hexagonal La2Mg6In3 [P-62m] was studied in DFT-r2SCAN, where its rigidity modulus equals 17.6 GPa, its Young's modulus E equals 46.5 GPa, its negative ratio of transverse to axial strain equals 0.32, its volumetric mass density equals 4.30 g cm⁻³, its bulk modulus B equals 43.3 GPa and its universal anisotropic index equals 1.0.

monoclinic Sr2Pd2Zn3 [C2/m] was studied in DFT-r2SCAN, where its mean net atomic charge of Sr from Bader analysis equals 1.31 e, its mean net atomic charge of Pd from Bader analysis equals -1.07 e and its mean net atomic charge of Zn from Bader analysis equals -0.16 e.